formula	symmetry	case	functional	longest center-to-vertex distance in the Se coordination polyhedron [Å]	mean lateral strain ε_lat [%]
TaSnSe4	P2/m	+3% uniaxial strain along [001]	PBE+D3(BJ)	2.845	-0.930